Simulation summary

| Crystal | Symmetry | Functional | Result | measured |
|---|---|---|---|---|
| cubic VGe | P2₁3 | r2SCAN | density 7.23 g/cm³; energy above competing phases 75 meV/atom; cohesive energy 4.54 eV/atom; states at Fermi level 0.46 per eV per atom | - |
| NaSbSe2 | Fd-3m | r2SCAN | density 4.89 g/cm³; energy above competing phases 37 meV/atom; cohesive energy 2.89 eV/atom | NaSbSe2 (β, NaCl type, high-temperature modification, Fm-3m): density 4.68 g/cm³ (directly measured, not X-ray density) |
| cubic Co₂MnAl | Fm-3m | r2SCAN | density 7.31 g/cm³; energy above competing phases 8 meV/atom; cohesive energy 4.42 eV/atom; states at Fermi level 0.41 per eV per atom | - |
| rhombohedral WTe₃O₁₂ | R-3 | r2SCAN | density 6.67 g/cm³; energy above competing phases 11 meV/atom; cohesive energy 4.32 eV/atom | - |